crystal	symmetry	case	functional	result	lab value
trigonal GaAuTe2	P3m1	substitutional zinc on the gallium site (ZnGa), 25% Zn	LDA	density of states N(E) averaged over approximately EF ± 0.4 eV 0.257 states/eV per atom	-
rhombohedral Al3In2P4As	R3m	(11-20) surface, 6.0 Å film	LDA	E_vac − E_CBM 4.98 eV	-
CuPt-ordered GaP0.5As0.5	-	(11-20) surface, 7.8 Å film	HSE06@PBE	calculated smallest direct gap 2.303 eV	GaP0.5As0.5 (alloy, F-43m): smallest direct gap 2.04 eV (polycrystal, 1e+17 carriers per cm³, 300 K, electroreflectance)
tetragonal MnTiCa2O6	P4/mmm	-	LDA+U	maximum spin magnetic moment on a single atom 2.752 μB	-